DFT results

monoclinic CdScS2Cl in P2/m was studied in r²SCAN, where its hole effective mass (harmonic mean over directions) equals 1.091 m0.
orthorhombic TaNbO5 in Pmn21 (+0.8% (001) biaxial strain) was studied in PBE, where its largest Ta–ligand distance in the first coordination shell equals 2.174 Å and its lattice strain perpendicular to the (001) planes equals -0.673 %.